Computed values

HfZrO4 (space group Pc), N on O's site next to Ta on Hf's site, an ordered alloy, in its lowest form at each charge
functional: DD-r²SCAN
remark: not checked against measurements
E(-2/-1) - E$_{VBM}$: 5.68 eV
pressure coefficient of the (-1/-2) transition level relative to the valence band maximum: 24 meV/GPa
pressure derivative of the (-1/-2) level depth below the conduction-band minimum: -10 meV/GPa

surface Al(C$_2$H$_5$)$_3$ splitting into Al(C$_2$H$_5$)$_2$ and C$_2$H$_5$, all adsorbed, on Al/Sc-terminated Al$_3$Sc(111) precovered with 6.9 Cl per nm², slab cell with a surface area of 1.16 nm²
functional: RPBE//rev-vdW-DF2
remark: the layer rearranges into a higher form than its reference, and a lower one may exist; it binds differently on the clean surface
change in transition-state energy from the clean surface, with both energies relative to the gas: 1.66 eV